Simulation summary

| Crystal | Space group | Case | Theory | Remark | Result |
|---|---|---|---|---|---|
| CsCl-type HfPt | - | - | PBE | - | calculated energy band gap 0.00 eV |
| Ca2 K2 O7 Si2 | No. 162 | - | r2SCAN | - | magnetic moment per atom 0.00 μB/atom |
| K1 Na1 O1 | No. 129 | - | HSE06 | - | calculated minimum direct energy gap 3.94 eV |
| Ca2Ir2Si | C2/c | - | r2SCAN | - | magnetic moment per atom 0.00 μB/atom |
| Ba1 N3 Th2 | No. 164 | (0001) slab, another cut | r2SCAN | - | surface energy per unit area 0.96 J m⁻² |
| Cd1 La2 Ni2 | No. 65 | (041) slab, no spin | r2SCAN+rVV10 | - | vacuum work function 2.92 eV |
| Sc2 Se4 Sn1 | No. 62 | - | HSE06 | - | calculated energy band gap 1.48 eV |
| PbInF7 | P-1 | - | HSE06 | - | calculated energy band gap 3.92 eV |
| SrPbSe2 | R-3m | - | r2SCAN+rVV10 | - | theoretical density 6.30 g/cm^3; E_hull (compound itself excluded from the hull) 25 meV/atom; cohesive energy E_c 4.12 eV/atom |
| GaP strained by +1.4% and capped with Al3GaP4, anion layer first | - | - | VASP (LAK) | positive if it keeps its carrier in the second material | offset between the valence band maxima 0.490 eV; CBO -0.221 eV |
| RbI7 | P21/c | - | r2SCAN+rVV10 | - | magnetic moment per atom 0.00 μB/atom |
| B1 Ga1 V1 | No. 63 | - | a learned potential, on a structure that the potential relaxed and DFT didn't | - | MLIP-relaxed volume (no DFT relaxation) 11.00 Å3/atom; formation energy from a machine-learning potential on its own relaxed structure without DFT relaxation -0.423 eV/atom; machine-learned force field energy above the hull of competing phases (MLFF-optimised geometry, not optimised by DFT) 150 meV/atom |
| Si: the Si(001) surface with 1 P and 2 H added, and 2 Si removed, structure e95dd6 | - | - | Our DFT code (PBEsol) | - | relative energy (starting structure = 0) -0.48 eV |
| CaAuPb | Pnma | (210) surface | r2SCAN | - | vacuum work function 3.43 eV |
| H1 K1 Pt1 | No. 139 | - | r2SCAN+rVV10 | - | cell volume per atom 19.2 Å3/atom |
| Cs2 O2 Zn1 | No. 139 | - | r2SCAN+rVV10 | - | cell volume per atom 26.0 Å3/atom |